Formula; Theory; Remark; Energy relative to the P21/c structure [meV/atom]
fluorite ZrO₂; SCAN; doubtful: it includes the strain energy of another functional's geometry; 52.06